[r2SCAN ΔSCF on r2SCAN+rVV10 geometries] Al2O3 (amorphous, 7.2 surface F per nm²), surface Al atom (bonded to F and 3 O, and to Cl of the adsorbate; 1.6 Å below the adsorbate-free surface's top heavy atom) beside intact adsorbed AlMe2Cl, coverage 0.90 per nm² (remark: its lab check passed, but had no case like this; one small patch, and a learned potential made the glass; the surface is metastable, as it has a lower form; a bond of the surface opens): XPS chemical shift of Al 2p3/2 from the substrate component = 0.61 eV, initial-state contribution to the Al 2p3/2 core-level shift relative to the substrate peak = 0.59 eV, Al 2p3/2 core-level shift from the substrate line (final-state part only) = 0.02 eV